Calculated properties

Within GGA-PBE, Sc3Rh5B2 [P4/mbm] is found to have a magnetic moment of 0.00 μB per atom.